Task: estimate the LDA on r2SCAN+rVV10 geometries result for Ta-for-Hf substitution at the (100)-plane 180° ferroelectric domain wall in o-phase (Pca2_1) HfO2 (opposite tetragonal pattern on the two sides of the wall, polar layers matched, in the +1 charge state, at (0, 0, 0) of the non-polar parent cell, 51 Å² wall area per defect) (remark: not checked against measurements; uncorrected for its images' field, which can attract the wall).
Answer: binding energy to the wall (positive if they attract) 0.075 eV and size of its energy difference between the two domains 0.001 eV

Task: estimate the r2SCAN on r2SCAN+rVV10 geometries result for Ge substituting for Ga at the 180° domain wall on (21-30) in wurtzite GaN (IDB* domain wall, kink-to-kink distance 2½ cells, step carried by the kinks already present, charge state q = +1, planar defect density of 1 per 87 Å² of wall) (remark: not checked against measurements; uncorrected for its images' field, which can attract the wall).
Answer: binding energy to the wall (positive if they attract) 0.103 eV and size of its energy difference between the two domains 0.000 eV